Simulation summary

Task: estimate the r2SCAN+rVV10 with HSE06 band edges result for the TiSe2/1L-antimonene contact (remark: this method failed a lab check: a barrier's change between two contacts, against spectra).
Answer: φBn 1.589 eV and φBp -0.12 eV

Q: What does r2SCAN give for a W contact to AlGaN2(10-10)?
A: The interfacial energy γ is 2.37 J m⁻².

Task: estimate the r2SCAN+rVV10 with HSE06 band edges result for the cubic Mo3Ga(110)/cubic BaSnO3(110) contact (remark: this method failed a lab check: a barrier's change between two metals on one substrate).
Answer: φBn -0.52 eV and φBp 3.10 eV

Q: What does HSE06 give for Sn substituting for Si at the Ti5Si3(10-11)/Si(001) interface (areal density 1.69 × 10¹⁴ cm⁻²) (remark: another sort of site lies lower; the contact is strongly strained; an idealized interface; the same calculation in r2SCAN failed its lab check)?
A: The segregation energy relative to bulk silicon is -0.42 eV, the energy to transfer the dopant from the Ti5Si3 interior to the interface is -1.46 eV and the solute partitioning energy from silicon into Ti5Si3 is 1.04 eV.

Q: What does r2SCAN+rVV10 with HSE06 band edges give for P-3m1 Hf2N2S(01-11) on P21/m ZrS3(001)?
A: The band offset VBM(film) − VBM(substrate) is 1.46 eV and the band offset CBM(film) − CBM(substrate) is 1.24 eV.

Q: What does r2SCAN give for Tl3Ta on a SiO2 substrate (remark: a learned potential made the glass)?
A: The Φm,eff is 3.932 eV, the work function of the separated electrode is 3.697 eV and the unrelaxed Wad is 0.171 J m⁻².

Q: What does a dielectric-dependent hybrid+SOC give for the YSc0.5Ga0.5O3/PbTi0.75Sn0.25O3 interface on a (001) SrTiO3 substrate?
A: The band offset VBM(first layer) − VBM(second layer) is -1.140 eV, the calculated bandgap of the first layer is 6.935 eV and the calculated bandgap of the second layer is 2.545 eV.

Task: estimate the r2SCAN result for largely disordered Zr3Ti on a ZrO2 substrate, interfacial oxygen 7 nm⁻² (remark: a learned potential made the glass; this method failed its lab check).
Answer: Φm,eff 3.478 eV

Task: estimate the r2SCAN+rVV10 with dielectric-dependent hybrid r2SCAN band edges result for tetragonal AlInAs2(100) [zincblende (110)] with a cubic Ge(110) overlayer (remark: not checked against measurements).
Answer: band offset VBM(film) − VBM(substrate) 0.84 eV and band offset CBM(film) − CBM(substrate) -0.14 eV

Task: estimate the r2SCAN with HSE06 band edges result for a VRh contact to GaSb(001) (remark: this method failed its lab check).
Answer: φBn 0.31 eV and φBp 0.22 eV

Q: What does r2SCAN with HSE06's opening give for amorphous SiO2/largely crystalline HfO2 with an oxide layer of 50% Ba and 50% Yb (remark: a learned potential made the glass; 4f levels left out)?
A: The calculated slab bandgap is 4.895 eV.

Task: estimate the r2SCAN with hybrid band edges result for amorphous La0.5Y0.5O1.09N0.27 on 4H-SiC (remark: a learned potential made the glass).
Answer: band offset VBM(semiconductor) − VBM(insulator) 0.588 eV

Task: estimate the r2SCAN+rVV10 result for a film of tetragonal Sr4As2O(110) on rhombohedral KHoS2(0001).
Answer: ideal work of separation (W_sep) 0.83 J m⁻², closest atomic contact across the interface 2.70 angstrom and interface dipole barrier 1.54 eV

Q: What does r2SCAN with HSE06 band edges give for a V contact to ZnTe(110) (remark: this method failed a lab check: a barrier's change between two contacts on one III–V crystal; this method failed a lab check: a barrier's change between two nitrides or other such compounds on Si or Ge)?
A: The φBn is 0.79 eV and the φBp is 1.16 eV.

Task: estimate the r2SCAN+rVV10 result for a film of rock-salt ThP(100) on tetragonal HfO2(001).
Answer: closest atomic contact across the interface 2.35 angstrom and interface dipole barrier -1.12 eV

Q: What does r2SCAN+rVV10 with HSE06 band edges give for zinc-blende ZnTe(110) with a ferroelectric orthorhombic HfO2(110) overlayer?
A: The band offset VBM(film) − VBM(substrate) is -3.26 eV and the band offset CBM(film) − CBM(substrate) is 0.75 eV.